## CuBS2 (space group I-42d), +3% biaxial strain in the (110) plane, other dimensions held
r²SCAN results
remark: without LO-TO splitting
ω_max(Γ): 620 cm-1

## CsLiZnSe2 (space group I-4m2)
PET-OMat-S (machine-learned potential) results
formation enthalpy: -1.1 eV per atom

## trigonal AlPSnS (space group P3m1)
rVV10 results
calculated band gap: 0.5 eV

## InAlO2 (space group P63/mmc)
vdW-DF2 results
bulk modulus K: 109 GPa

## Ir2SbAsSe2 (space group P21), -1.5% uniaxial strain along [001]
r²SCAN results
atomic volume: 19 Å3/atom

## cubic perovskite BaMoO3 (space group Pm-3m), biaxially strained by +1.2% in the (001) plane
PBEsol+U results
atomic volume: 13 Å3/atom

## tetragonal Lu10CuAu (space group I4/mmm)
r2SCAN+SOC results
atomic volume: 26 Å3/atom

## trigonal NbMoAl10 (space group P312)
r²SCAN results
lattice constant a: 4.921 Å
lattice constant c: 8.903 Å
ρ: 4.080 g/cm³
mean distance to the closest neighbouring atom: 2.752 Å

## monoclinic Au4Al (space group C2/m), lattice parameters set to Zn4Al values
r²SCAN results
near-Fermi-level density of states (DOS, window half-width ≈ 0.2 eV): 0.241 states/eV per atom

## Cu2HgSnSe3Te (space group Cm), -1.5% biaxial strain in the (010) plane
r²SCAN results
atomic volume: 26 Å3/atom

## orthorhombic Ca2CdO3 (space group Immm)
LDA results
hole conductivity effective mass (directional harmonic mean): 1.346 m_0

## rhombohedral CdHg3ZnS5 (space group R3m), pressure: 1.5 GPa
r²SCAN results
lattice constant a: 4.057 Å
lattice constant c: 50.47 Å
ρ: 6.507 g/cm³
mean distance to the closest neighbouring atom: 2.464 Å
minimum first-shell distance around Cd: 2.507 Å
longest Cd–neighbour distance in the first coordination sphere: 2.511 Å

## orthorhombic Ta2Nb2CN3 (space group Amm2)
MACE-MPA-0 (machine-learned potential) results
atomic volume: 11 Å3/atom

## Sc2TeS (space group P63/mmc), -3.6% biaxial strain in the (0001) plane
r²SCAN results
perpendicular strain ε⊥ along the (0001) normal: 2.927 %

## cubic LiGaGe (space group F-43m)
GGA-PBEsol results
near-Fermi-level density of states (DOS, window half-width ≈ 0.2 eV): 0.032 states/eV per atom

## monoclinic B5P2AsSb2 (space group C2)
r²SCAN results
orientationally averaged electronic relative permittivity εr,∞: 10.19
orientationally averaged refractive index in the long-wavelength limit: 3.193

## MgB2SiO6 (space group R-3)
MACE-MPA-0 (machine-learned potential) results
atomic volume: 9 Å3/atom

## Sr6SnPbNF (space group F-43m)
r2SCAN0 results
calculated band gap: 1.1 eV

## orthorhombic V2TiReS8 (space group Pmm2)
rVV10 results
remark: without LO-TO splitting
ω_max(Γ): 428 cm-1

## orthorhombic InGa2AlSbAs3 (space group Amm2)
HSE06 results
atomic volume: 26 Å3/atom

## monoclinic Sr2YAgSe4 (space group P2/m)
PET-OMAD-S (machine-learned potential) results
remark: without LO-TO splitting
ω_max(Γ): 193 cm-1

## trigonal In3GaAl2As6 (space group P3m1)
r²SCAN results
lowest zone-center optical phonon frequency (negative if imaginary): 32.23 cm-1
mean phonon thermal conductivity κph at a temperature of 300 K: 16.82 W/(m K)
in-plane (⊥ c) lattice thermal conductivity at room temperature: 19.97 W/(m K)
direction-averaged lattice contribution to the thermal conductivity at room temperature with every element isotopically pure: 16.90 W/(m K)

## C40 VSi2 (space group P6_222), under uniaxial strain of +2.4% in the [11-20] direction, other dimensions fixed
GGA-PBEsol results
remark: without LO-TO splitting
ω_max(Γ): 421 cm-1

## Ba2Cu3AgO4 (space group C2/m), at 4.5 GPa
HSE06 results
atomic volume: 16 Å3/atom